Within DD-r2SCAN, a substitutional lead impurity at the silicon site in quartz (SiO2) (P3_221) (in its lowest form at each charge) (remark: the supercell may bias an open shell's anisotropy; not checked against measurements) is found to have a lowest principal value of the defect elastic dipole, q = -1, Fermi energy at the valence-band maximum (expansion positive) of 0.7 eV, an intermediate principal value of the elastic dipole tensor (positive = expansive) for charge state -1, Fermi level at the VBM of 8.5 eV and a maximum principal elastic dipole, charge -1, EF − E_VBM = 0 (positive for expansion) of 10.8 eV.
TiO2 in the rutile structure with Sn occupying 3 of the Ti sites in 8 formula units (one quasi-random cell, stress-free) was studied in r2SCAN+rVV10 (remark: not checked against measurements), where its excess energy over the rutile end members, 0.625 TiO2 + 0.375 SnO2 equals 81.7 meV per formula unit.
TaCl adsorbed on Si-terminated TaSi2(10-12) was studied in RPBE//rev-vdW-DF2 (remark: the same calculation in rev-vdW-DF2 missed its lab check), where its formation energy with Ta(s), HCl(g) and H2(g) as reference states equals -1.63 eV.
Within transition-state theory on HSE06-D3(BJ)//r2SCAN+rVV10, the reaction RuO3(OH)* + H2 → (RuO3(OH)·H2)* (with its H-H bond parted) on amorphous Al2O3 with 7.2 OH per nm², carrying the product of O-H* + RuO4 → O-RuO3(OH)* (1.11 nm² cell, gas at 10 Pa) (remark: not checked against measurements; its electronic state is in doubt; one patch of a glass that a learned potential made; the slab has a lower form) is found to have a log10 of the net turnover frequency in s⁻¹ at 150 °C, neglecting competing reactions of 2.3, a log10 of the net turnover frequency in s⁻¹ at 250 °C, neglecting competing reactions of 2.5, a log10 of the net turnover frequency in s⁻¹ at 350 °C, neglecting competing reactions of 2.6 and a log10 of the net turnover frequency in s⁻¹ at 450 °C, neglecting competing reactions of 2.6.
Within HSE06, a substitutional gadolinium impurity at the hafnium site in ordered Hf0.5Zr0.5O2 (Cmmm) (with the pure elements as reservoirs) (remark: a lower state may be missing; a hybrid suits this metal reservoir poorly; the guest's 4f shell is frozen; not checked against measurements) is found to have a defect formation enthalpy with the Fermi energy at midgap of 1.37 eV, an energetically most favorable charge state, Fermi level halfway between VBM and CBM of -1 e, an energy of formation for net charge +1 with the electron chemical potential at the VBM of 3.35 eV and an energy of formation for net charge -1 with the electron chemical potential at the VBM of 4.03 eV.
the gas-phase ion-pair formation e⁻ + Al(CH2Ph)Cl2 → AlCl2⁻ + CH2Ph⁺ + e⁻ was studied in B2GP-PLYP-D3(BJ)//ωB97X-D3(BJ) (remark: not checked against measurements), where its Eth (thermochemical, 0 K) equals 7.88 eV.
Within PBEsol ΔSCF on r2SCAN+rVV10 geometries, a surface In atom (bonded to 4 O, and to O of the adsorbate; 1.2 Å below the adsorbate-free surface's top heavy atom) beside intact adsorbed RuO4 on pristine surface of amorphous InGaZnO4 (coverage 0.86 per nm²) (remark: its lab check passed, but had no case like this; one small patch, and a learned potential made the glass; its calibration, in a metal, may not carry over) is found to have an In 3d5/2 binding energy (referenced to the vacuum level of the adsorbate-free surface, calibrated to one measured line) of 450.41 eV.
Within scalar-relativistic Hartree-Fock, an isolated neutral Ni–Ge atom pair (lowest electronic state found, relative to the separate atoms) (remark: not checked against measurements) is found to have an E_int at R = 1.2 Å of 39.33 eV, an E_int at R = 1.3 Å of 24.98 eV, an E_int at R = 1.4 Å of 16.13 eV, an E_int at R = 1.5 Å of 10.55 eV, an E_int at R = 1.6 Å of 6.981 eV and an E_int at R = 1.8 Å of 3.202 eV.
gaseous Rh(CO)3(NO) (name: tricarbonyl(nitrosyl)rhodium) was studied in B2GP-PLYP-D3(BJ)//ωB97X-D3(BJ) (remark: not checked against measurements; the double hybrid and the other functionals disagree; spin-contaminated), where its adiabatic electron affinity equals 0.81 eV.
Within r2SCAN, c-Ge (Fd-3m) at a substitutional As doping level of 2.0×10²⁰ cm⁻³ (atomic fraction 0.463%) (periodic array of neutral dopants, at the undoped r2SCAN lattice, no spin-orbit coupling, conduction band edge taken at L) (remark: not checked against measurements; the sampled k-points may miss some valleys) is found to have an EF − EC (undoped host with the same number of electrons in jellium) of 0.211 eV.
the reaction SiH2F* → SiH2* + F* on Si/Ti-terminated Ti5Si3(0001) was studied in r2SCAN+rVV10//rev-vdW-DF2 (remark: not checked against measurements; run without spin, with rev-vdW-DF2's change with spin added; the program warned about an electronic state), where its ΔrE for separately adsorbed species equals -0.79 eV.
Within RPBE//r2SCAN+rVV10, the reaction SiH3(g) + H* → SiH4(g) (abstraction by a radical) at a surface Si atom at a step's edge on stepped Si(001)-2x1:H surface, SB steps, no rebonding at the edge (4.73 nm² cell) (remark: not checked against measurements; the surface has already gained unpaired spins) is found to have a reactant adsorption energy (negative if bound) of 0.01 eV.
Si-terminated hexagonal MoSi2(10-11) with adsorbed CH3CH2CH2CH3 was studied in RPBE//rev-vdW-DF2 (remark: the same calculation in rev-vdW-DF2 missed its lab check), where its adsorption energy E_ads (negative = bound) equals 0.20 eV and its ΔEf [CH4(g)/H2(g) reference] equals 2.58 eV.
Within r2SCAN-D4//ωB97X-D3(BJ), the gas-phase dissociative electron attachment e⁻ + CoCp(CO)(N2) → CoCp(N2)⁻ + CO (remark: not checked against measurements; the double hybrid and the other functionals disagree; a ground state's spin is unsure) is found to have an Eth (thermochemical, 0 K) of 0.93 eV.
a ferroelectric Pca2_1 Hf0.5Zr0.5O2(111) film sandwiched between Ru(0001) electrodes under short-circuit conditions (6 cation planes thick, ordered alloy, hcp Ru strained to fit the film, abrupt single-domain model, polarization counted from cubic fluorite, with Al in place of all the outermost cations and 1/2 O removed for each outermost cation at its top interface, polarized away from the top interface, at the interface that the polarization points toward) was studied in r2SCAN+rVV10 (remark: not checked against measurements), where its area-normalised count of contacts from film hafnium to electrode ruthenium equals 13.3 per nm², its minimum Hf(film)–Ru(electrode) interatomic distance d_min equals 2.99 Å and its avg. contact length, film Hf to electrode Ru equals 3.30 Å.
Within r2SCAN, a Zn atom (neighbours O at 1.92, 1.95, 2.01 and 2.07 Å; nearest metal Zn at 2.73 Å; 4.29 Å from the defect) at interstitial H (charge 0; as H on metal; nearest metals Zn at 1.7 Å, Zn at 1.8 Å, Ga at 3.2 Å, Ga at 3.3 Å and Ga at 3.3 Å) in amorphous gallium zinc oxide with an atomic Ga:Zn ratio of 1:1 (remark: a learned potential made the glass; the structure isn't a minimum in HSE06; this form is never the stable one in HSE06) is found to have a s contribution to the local spin moment in the PAW sphere of -0.002 electrons, a np↑ − np↓ within the atomic PAW sphere of 0.000 electrons and a nd↑ − nd↓ in the atom's PAW sphere of 0.005 electrons.
Within LDA + Kubo-Greenwood on PBEsol geometries, randomly placed C vacancies in WC (P-6m2) (2.9 per 100 lattice sites, or 6% of the C sites, atoms at rest, averaged over directions) (remark: not checked against measurements; over 15% unsure, as the sampled cells differ; the extrapolation to zero broadening is over 20% unsure) is found to have a ρ_res of 56.9 μΩ-cm and a residual resistivity per unit defect concentration of 19 μΩ cm per % of sites.
the gas-phase dissociative ionization e⁻ + PH2(SiMe3) → PH2⁺ + SiMe3 + 2 e⁻ was studied in PBE0-D3(BJ)//ωB97X-D3(BJ) (remark: not checked against measurements), where its Eth (thermochemical, 0 K) equals 13.13 eV.
A substitutional phosphorus impurity at the selenium site in GeAsSe (Pnna) was studied in r2SCAN+rVV10 with HSE06 band edges (remark: this method missed its lab check), where its transition level ε(+/0) measured from the VBM equals 0.59 eV, its transition level ε(+/0) measured down from the CBM equals 1.68 eV, its transition level ε(0/-) measured from the VBM equals 1.08 eV and its transition level ε(0/-) measured down from the CBM equals 1.19 eV.
An O atom (bonded to 4 Zn; 3.51 Å from the defect) at an O vacancy holding one H (charge +1; as H on metal; the missing O was bonded to 4 Zn; nearest metals Zn at 1.7 Å, Zn at 2.1 Å, Zn at 2.8 Å, Zn at 3.2 Å and Zn at 3.6 Å) in amorphous gallium zinc oxide with an atomic Ga:Zn ratio of 1:5 was studied in r2SCAN (remark: not checked against measurements; a learned potential made the glass; includes a lasting rearrangement of the glass; without the cell's charged background, about 0.2 eV higher per unit of positive charge; with the core hole its sign may differ), where its initial-state O 1s core-level binding energy shift relative to the O average in the defect-free film equals -0.16 eV and its defect-induced initial-state shift in the O 1s binding energy of the same atom equals -0.17 eV.
Sn on Si's site in Si2N2O (Cmc21) (net spin 0 μB at charge 0 and 1 μB at charge -1) was studied in r2SCAN (remark: one charge is never the lowest (negative U); such energies were too low in their lab check), where its E_opt (vertical), electron photoionization to the conduction band from charge -1 equals 3.02 eV and its vertical optical emission energy, defect to valence band, charge -1 before capture equals 2.61 eV.
Within rev-vdW-DF2, IrF6* → IrF5* + F* on Ir(111) already carrying 7.8 × 10¹⁴ Si adatoms/cm² (1.03 nm² cell) (remark: this method missed its lab check on clean surfaces' barriers; the surface itself rearranges; an adsorbed state may be short-lived; it may split as it lands; further bonds break past the saddle) is found to have an activation energy from the adsorbed reactant of 0.00 eV.
Interstitial carbon in 3C-SiC (F-43m) (3C polytype, charge +1, spin 1/2, about D2 symmetry, nucleus: Si with 4 C at 1.88 to 1.90 Å, 3.49 Å from the atom with the most spin, mean of 4 alike) was studied in PBEsol on HSE06 geometries (remark: the isotropic part lacks core polarization), where its ²⁹Si isotropic hyperfine coupling constant equals -3.32 MHz and its A_dip(²⁹Si) (A∥ = A_iso + 2A_dip) equals -0.32 MHz.
Within rev-vdW-DF2 on r2SCAN+rVV10 geometries, one CO molecule in organosilicate glass (SiCOH) with one methyl group to three Si (modelled as Si30C10O55H30) (remark: not checked against measurements; the glass is a bond-switching model; in some cells the gas only turns or shifts at the saddle, or the top is approximate, as no saddle converged, or a lower path may be missing) is found to have a 5-cell median of the bottleneck energy on the easiest permeation path through the glass, relative to the permeant in vacuum of 0.48 eV.